an isolated pair of neutral O and Cl atoms (lowest electronic state found, classical scattering by the repulsive part of the potential, by centre-of-mass energy) was studied in scalar-relativistic LDA (remark: not checked against measurements), where its σ_m at 100 eV equals 1.98 Å², its σ_m at 300 eV equals 1.19 Å², its σ_m at 1000 eV equals 0.502 Å² and its σ_m at 3000 eV equals 0.200 Å².
monoclinic P21/c Hf0.5Zr0.5O2 with 18.8% cation-site Y doping and 4.69% of O sites vacant for charge compensation (no applied stress, one SQS realization with cell contents Hf13Zr13Y6O61) was studied in r²SCAN+rVV10, where its average Z*_Born(Y) equals 3.89 e, its average Z*_Born(Hf) equals 5.11 e, its average Z*_Born(Zr) equals 5.10 e and its average Z*_Born(O) equals -2.56 e.
Within r²SCAN, a substitutional Cl impurity at the Al site in Al3Ni5 in Cmmm, no. 65 (Al site at Wyckoff position 2b, cell with a < b) is found to have a point-defect relaxation volume from a 192-site supercell calculation of 5.1 Å3, a d_min(defect–Ni) of 2.21 Å, a Δr(Cl), displacement of the defect atom from the site centre of 0.33 Å and a net atomic charge of the Cl defect atom from Bader analysis of -0.67 e.
Within rev-vdW-DF2, the band of the O-H stretch of hydrogen-bonded OH bonded to two La (one mode per cell) on hydroxylated h-La2O3(0001) (10.0 OH nm⁻²) (cell covering 1.2 square nanometres) (remark: such values missed their lab check in r2SCAN+rVV10; one of several forms of this termination) is found to have a ν̃_harm of 3531 cm-1.
The N vacancy neighboring the H interstitial in beta-N4Si3 (charge -2, Cs symmetry, atom: the defect's H, with 1 Si as neighbours) was studied in r²SCAN, where its largest principal self-force constant with all other atoms frozen equals 12.8 eV/Å², its on-site force constant along the intermediate principal axis (all other atoms fixed) equals 3.97 eV/Å², its self-force constant along the softest principal axis with the rest of the lattice frozen equals 2.86 eV/Å² and its harmonic zero-point energy difference (H minus D) equals 68 meV.
Within r²SCAN, Ge (Fd-3m) with In on 1.56% of the Ge sites (6.8×10²⁰ cm⁻³) (periodic array of neutral dopants, at the undoped r2SCAN lattice, conduction band edge taken at L) (remark: not checked against measurements) is found to have a SOC-induced change in E_VBM − E_F (undoped host, rigid-band approximation, same hole concentration) of 0.091 eV.
layered hexagonal Al0.83Sc0.17N doped with 16.7 cat% La, held flat (no applied stress, one SQS realization with cell contents Al32Sc8La8N48) was studied in GGA-PBEsol (remark: the same calculation in HSE06 missed its lab check), where its calculated E_gap (counting any defect levels) equals 1.4 eV.
gaseous BH2(NHMe) (name: (methylamino)borane) was studied in binary-encounter-Bethe (BEB) theory on Hartree-Fock orbitals with an ωB97M-V threshold (remark: not checked against measurements), where its Maxwell-averaged electron ionisation rate coefficient ⟨σv⟩ at T_e = 2 eV equals 1.3e-16 m³/s, its Maxwell-averaged electron ionisation rate coefficient ⟨σv⟩ at T_e = 3 eV equals 1.2e-15 m³/s, its Maxwell-averaged electron ionisation rate coefficient ⟨σv⟩ at T_e = 5 eV equals 8.5e-15 m³/s and its Maxwell-averaged electron ionisation rate coefficient ⟨σv⟩ at T_e = 10 eV equals 4.8e-14 m³/s.
A substitutional Ru impurity at the Y site in C-type O3Y2 (substitutional 8a site bonded to 6 O, mean bond length at the site 2.28 Å, chemical-potential limit that minimises the formation energy, μ_Ru − μ_Ru(elemental) = 0 eV, μ_Y − μ_Y(elemental) = -6.8 eV) was studied in r²SCAN with HSE06 band edges (remark: an unsure finite-size correction; not checked against measurements), where its formation energy at the VBM for charge state +4 equals -3.85 eV and its formation energy at the VBM for charge state -4 equals 21.26 eV.
the reaction Ru(Me-amd)2(CO)2* + O* → Ru(Me-amd)(CO)2* + CH3NC(CH3)(O)NCH3* on Ru(10-11) (Me-amd: N,N'-dimethylacetamidinate) was studied in RPBE//rev-vdW-DF2 (remark: the saddle is only one stage's, and another may be higher; DFT didn't follow the whole path), where its activation energy E_a (reference: reactants adsorbed separately) equals 1.81 eV.
Within r²SCAN ΔSCF on r²SCAN+rVV10 geometries, a C atom (bonded to H and 2 C, and to Cu of the surface; one of 2 alike) of intact adsorbed MgCp2 on bare Cu(111) slab (1.14 nm⁻² coverage) (remark: its lab check passed, but had no case like this; partly dissociated, with a bond stretched by over 18%; at best metastable, as a reacted form is lower) is found to have an E_B(C 1s) (E_F = 0, calibrated to one experimental line) of 283.77 eV.
Within r²SCAN with HSE06 band edges, a substitutional Ru impurity at the Al site in rhombohedral perovskite AlLaO3 (remark: the carriers may be the host's own; a charge may not be stable) is found to have a highest stable charge q of 3 e.
A substitutional Ni impurity at the Mg site in MgO in Fm-3m, no. 225 was studied in HSE (remark: less sure for a partly filled d or f shell; the host's gap may be too narrow; this method missed its lab check), where its (+1/+2) thermodynamic transition level above the valence band edge equals 0.57 eV, its (+1/+2) thermodynamic transition level below the conduction band edge equals 5.96 eV, its (0/+1) thermodynamic transition level above the valence band edge equals 1.00 eV, its (0/+1) thermodynamic transition level below the conduction band edge equals 5.53 eV, its (-1/0) thermodynamic transition level above the valence band edge equals 5.49 eV and its (-1/0) thermodynamic transition level below the conduction band edge equals 1.05 eV.
Zr on Ta's site at the coherent twin boundary on (112) in Ta in Im-3m (after sliding sideways from the ideal structure) was studied in r²SCAN (remark: not checked against measurements), where its ΔE_seg (site adjacent to the fault plane, nearest position, negative = segregation favored) equals -0.123 eV.
Within HSE06 + Boltzmann transport with a constant mean free path, AuGeSc in P63mc, no. 186 (r2SCAN-relaxed structure) (remark: not checked against measurements; its Fermi surface is small, so slight doping could change this greatly) is found to have a transverse ordinary magnetoresistance Δρ/ρ_0 (three-axis mean, B × mean free path = 100 T·nm) of 1.9 %, a transverse ordinary magnetoresistance Δρ/ρ_0 (three-axis mean, B × mean free path = 1000 T·nm) of 110 %, a relative resistivity change from orbital motion in a longitudinal magnetic field, averaged over three axes at Bℓ = 100 T nm of 0.28 % and a relative resistivity change from orbital motion in a longitudinal magnetic field, averaged over three axes at Bℓ = 1000 T nm of 7.4 %.
the aqueous Si(NH2)(OH)2-OSiH3 + HF reaction (Si–O cleavage, silicon oxynitride cluster model) (3 additional explicit H₂O, etchant at 1 mol L⁻¹, associative reaction path) was studied in ωB97M-V/SMD//B3LYP-D4 (remark: this method missed its lab check), where its electronic energy of the pre-reaction complex with respect to the separated reactants equals -63.1 kJ mol⁻¹, its ΔE‡_el (separated reactants → TS1, Si-F bond formation) equals -56.3 kJ mol⁻¹, its electronic energy of formation of the first intermediate (adduct) from the isolated reactants equals -115.5 kJ mol⁻¹, its electronic energy of TS2 (Si–O bond formation) relative to separated reactants equals -70.7 kJ mol⁻¹, its E_elec rel. to isolated reactants (2nd intermediate, adduct) equals -83.2 kJ mol⁻¹ and its E(TS3) − E(separated reactants) for the step with 3 H transfers equals -40.5 kJ mol⁻¹.
A Ga atom (with a share of the trapped electrons; neighbours O at 1.92, 1.94 and 1.96 Å; nearest metal In at 2.74 Å; 1.7 Å from the defect) at an O vacancy holding one H (charge -1; as H on metal; the missing O was bonded to 1 In and 2 Ga; nearest metals Ga at 1.7 Å, In at 1.8 Å, Ga at 2.3 Å, Ga at 3.2 Å and Ga at 3.3 Å) in amorphous multicomponent oxide with In, Ga and Zn cations in a mole ratio of 1:4:1 was studied in r²SCAN ΔSCF (remark: not checked against measurements; a learned potential made the glass; metals trap two of the electrons, and in HSE06 such forms are almost never as stable as charge +1; without the cell's charged background, about 0.2 eV higher per unit of positive charge), where its Ga 2p core-level shift (CLS) from the mean Ga binding energy in the pristine film equals -0.55 eV.
the reaction Al(CH3CH(CH2)CH3)2(acac)* → Al(CH3CH(CH2)CH3)2* + acac* on Al/Co-terminated CoAl(110) (acac: acetylacetonate) was studied in harmonic transition-state theory on RPBE//rev-vdW-DF2 (remark: the program warned about an electronic state; DFT didn't follow the whole path; the reactant is unbound in this method, so this means little), where its log10 k_f(200 °C) in s⁻¹ equals 1.9, its log10 k_f(300 °C) in s⁻¹ equals 3.8 and its log10 k_f(400 °C) in s⁻¹ equals 5.2.
Within r²SCAN+rVV10, one Ne atom in amorphous Al2O3 network (passing through a ring of 4 Al and 4 O at one periodic cell's bottleneck, centred 1.62 Å from the nearest atom of the undisturbed structure, closest contact 2.19 Å between Ne of the gas and O of the glass) (remark: not checked against measurements; a learned potential made the glass; bonds of the glass change) is found to have an activation energy for permeation, from the gas phase to the top of the easiest path through the glass of 2.83 eV, an activation energy for diffusion, from the most stable site to the top of the easiest path through the glass of 2.62 eV and a zero-point energy (ZPE) correction to the energy barrier for permeation of 0.05 eV.
CaAuIn2 in Cmcm (r2SCAN structure, axes a < c < b) was studied in HSE06 + Boltzmann transport with a constant relaxation time (remark: the same calculation in r2SCAN missed its lab check on Hall coefficients for a constant mean free path), where its low-field ordinary Hall constant at 295 K for a field applied along the a direction (positive if hole-like) equals 0.153 ×10⁻¹⁰ m³/C, its normal Hall coefficient at 295 K (low field along b, negative for n-type conduction) equals 4.85 ×10⁻¹⁰ m³/C, its ordinary part of the weak-field Hall coefficient at 295 K for H//c (R_H < 0 if electron-like) equals 4.29 ×10⁻¹⁰ m³/C and its directionally averaged low-field Hall coefficient R_0 at T = 295 K equals 3.10 ×10⁻¹⁰ m³/C.
Within r²SCAN, the (111) facet of AlNi in Pm-3m, no. 221 (relaxed 1×1 slab, t = 16.5 Å, layer spacing d = 0.83 Å at the cut, as-cleaved Ni/Al surfaces, uppermost Al on the Al surface) is found to have an out-of-plane displacement Δz from the bulk site (positive outward) of -0.05 Å, a magnitude of the lateral shift from the unrelaxed bulk position of 0.00 Å, a Bader charge of 1.25 e and a minimum Al-Ni distance of 2.427 Å.
Within HSE06 on r²SCAN geometries, an O atom (bonded to 4 In; 3.34 Å from the defect) at an O vacancy holding one H (charge +1; as H on metal; the missing O was bonded to 3 In; nearest metals In at 1.9 Å, In at 2.2 Å, In at 2.8 Å, In at 3.3 Å and In at 3.6 Å) in amorphous In-Ga-Zn oxide (In:Ga:Zn = 10:1:1) (remark: such values missed their lab check; a learned potential made the glass; the sign means little, as η is near 1) is found to have a nuclear quadrupole coupling constant C_Q of ¹⁷O of 2.42 MHz.
An O atom (bonded to 1 In and 3 Zn at 1.92 to 2.25 Å) in amorphous multicomponent oxide with In, Ga and Zn cations in a mole ratio of 5:1:3 (melt-quench model no. 3, without defects) was studied in r²SCAN (remark: such values missed their lab check; a learned potential made the glass), where its nuclear quadrupole coupling constant C_Q of ¹⁷O equals 2.99 MHz and its quadrupolar asymmetry equals 0.86.
Within DLPNO-CCSD(T)/CBS//B3LYP-D4 plus ωB97M-V/SMD solvation, Ge–H cleavage of GeH2(GeH3)-H by OH⁻ (germanium cluster model, aqueous) (3 extra explicit H2O, [etchant] = 1 M, direct route, no adduct) (remark: this method missed its lab check; no saddle was found, so a constrained structure stands in for it) is found to have a Gibbs energy of the first transition state relative to the separated reactants (Ge-O forms, Ge-H breaks and H transfer, 25 °C) of 138.6 kJ/mol.